orthorhombic FeRu3Si6 (space group Pbcn) | r²SCAN | net spin moment: 0.00 μB per atom